rev-vdW-DF2//r²SCAN+rVV10 run on amorphous SiO2 with 4.1 OH per nm², (cyclopentadienyl)tris(dimethylamido)hafnium adsorbed on a full inhibitor layer of 2,2,6,6-tetramethyl-3,5-heptanedione (enol) (bound by Hthd + OH* → C11H19O2* + H2O; 1.4 per nm²), less one molecule per cell,, 1.45 nm² cell (remark: not checked against measurements; one patch of a glass that a learned potential made; the slab has a lower form) finished: molecular adsorption energy (negative if bound) = -0.93 eV